{"formula": "TaZn₂", "sg": "Fd3̄m, cubic", "xc": "r²SCAN", "nearest-neighbour spacing d(Zn–Zn) [Å]": 2.49, "shortest Ta–Zn bond length [Å]": 2.92}
{"formula": "GaO₄ScZn", "sg": "R3m, rhombohedral", "xc": "r²SCAN", "in-plane electron effective mass m*ab [mₑ]": 0.36, "electron effective mass along c [mₑ]": 0.40}
{"formula": "CNiSiY", "sg": "P4/nmm, tetragonal", "xc": "r²SCAN", "modulus of rigidity (G) [GPa]": 71.0, "E [GPa]": 183, "Poisson coefficient": 0.29, "crystal density [g/cm3]": 5.42, "inverse volume compressibility [GPa]": 146, "A^U": 0.25}
{"formula": "C₁₃H₂₀O₇", "sg": "P2₁, monoclinic", "xc": "r2SCAN+rVV10 shifted to the HSE06 gap", "optical absorption edge at 1 μm⁻¹ (direct transitions only) [eV]": 6.26, "computed absorption edge offset above Eg [eV]": 0.05, "optical absorption edge at 10 μm⁻¹ (direct transitions only) [eV]": 6.35, "direct optical absorption coefficient α at λ = 589 nm [per μm]": 0.00, "ideal PCE at 0.5 μm absorber thickness (direct transitions only) [%]": 0.0}
{"formula": "AgF₂O", "sg": "C2, monoclinic", "xc": "r2SCAN+rVV10", "mean Bader effective charge QB of Ag [e]": 1.25, "mean Bader effective charge QB of O [e]": 0.00, "mean Bader effective charge QB of F [e]": -0.63}
{"formula": "CdMgS₂", "sg": "P1, triclinic", "xc": "r²SCAN", "hole effective mass at 5 degrees from the crystallographic a direction [mₑ]": 0.49, "hole effective mass mh* at 21° to the [11̄1̄] axis [mₑ]": 4.3, "hole effective mass mh* at 14° to the [011̄] axis [mₑ]": 36}
{"formula": "Ho2ZrS5", "sg": "Pnma", "xc": "r²SCAN", "energy spacing of the two uppermost valence bands [eV]": 0.11}
{"formula": "RhSn₄Sr", "sg": "Cmcm, orthorhombic", "xc": "r²SCAN", "average volume of strontium atoms by Bader partitioning [Å3]": 19.7, "average volume of rhodium atoms by Bader partitioning [Å3]": 22.0, "average volume of tin atoms by Bader partitioning [Å3]": 27.1}
{"formula": "Bi₃GaTe₆", "sg": "Cmc2₁, orthorhombic", "xc": "HSE06", "computed energy band gap [eV]": 0.67}
{"formula": "Au₄In₄Sr", "sg": "P4₂/nmc, tetragonal", "xc": "r²SCAN", "average volume of strontium atoms by Bader partitioning [Å3]": 22.6, "average volume of gold atoms by Bader partitioning [Å3]": 27.8, "average volume of indium atoms by Bader partitioning [Å3]": 21.0}
{"formula": "LaNPRu₂", "sg": "Cmcm, orthorhombic", "xc": "r²SCAN", "atomic volume [A^3/atom]": 15.2}
{"formula": "La₅OSeSn₂", "sg": "P4/mmm, tetragonal", "xc": "r2SCAN+rVV10", "number of electrons in occupied 5p states per Sn atom": 3.0, "barycentre of the filled part of the Sn 5p band referenced to the Fermi energy [eV]": -1.63, "number of electrons in occupied 2p states per O atom": 4.6, "barycentre of the filled part of the O 2p band referenced to the Fermi energy [eV]": -5.50, "number of electrons in occupied 4p states per Se atom": 4.5, "barycentre of the filled part of the Se 4p band referenced to the Fermi energy [eV]": -4.04}